Simulation summary

Crystal  Symmetry  Method  top of the phonon spectrum at Γ with the LO–TO correction applied [cm⁻¹]
orthorhombic CoCs₂O₄Si  Cmc2₁, #36  r2SCAN+U, with HSE06's ε∞  973